Computed values

When SnSi2O5 (C2/c) is calculated with DFT-HSE06, the computed smallest direct gap is 4.66 eV.
We ran HSE06+D3 on B3SeS4 (P21/m) and found that its computed smallest direct gap is 2.24 eV, its ρ is 2.36 g/cm³ and its energy relative to competing phases is 33 meV per atom.
We ran DFT-HSE06 on Al₂SbAsO₆ (R3, #146) and found that its computed smallest direct gap is 5.11 eV.
We ran DFT-HSE06 on RbScSe₂ (R3̄m, #166) and found that its computed smallest direct gap is 3.12 eV.
When NaNbV₂O₈ (C2/m, #12) is calculated with r²SCAN+rVV10, the computed smallest direct gap is 2.61 eV.
We ran PBE0 on beryllium aluminium oxide (BeAl₂O₄) (P3̄m1, #164) and found that its computed smallest direct gap is 9.17 eV and its ρ is 3.69 g/cm³. As measured, BeAl2O4 (chrysoberyl, Pnma) has a band gap of 9.0 eV (single crystal) and a density of 3.73 g/cm³ (from specific gravity).
When RbNa3Pt2C4 (P-3m1) is calculated with DFT-HSE06, the computed smallest direct gap is 0.81 eV.
When trirutile LiFe₂F₆ (P4₂/mnm, #136) is calculated with DFT-r2SCAN, the computed smallest direct gap is 0.37 eV.